{"compound": "Ge(111) with a monolayer of H (one on each outermost Ge atom)", "system": "etch step (*Ge)SiBr3 + H2O(g) → *GeH + SiBr3(OH)(g) (H2O breaking the last Si-Ge back bond), simulation cell of 1.25 nm²", "method": "HSE06-D3(BJ)//r2SCAN+rVV10", "remark": "not checked against measurements", "adsorption energy before reaction (negative if bound) [eV]": -0.21, "reaction energy (from the separated reactants to the separated products) [eV]": 0.06, "reaction energy (from the separated reactants to the adsorbed products, before desorption) [eV]": -0.42, "desorption energy of the gaseous product [eV]": 0.48}